| Formula | Symmetry | Theory | Remark | Mixing energy relative to PtAg₃ and PtAu₃ in the Pm-3m structure [meV atom⁻¹] |
|---|---|---|---|---|
| Pt-Ag-Au compound Pt₂Ag₃Au₃ | Fmmm | LAK | doubtful: it includes the strain energy of another functional's geometry | -49.71 |